First-principles data

YZrZn6 in P-6m2
functional: r²SCAN
formation enthalpy: -0.32 eV/atom

Mg2NbMoO6 in R3
functional: r2SCAN+U
net spin moment: 0.00 μB per atom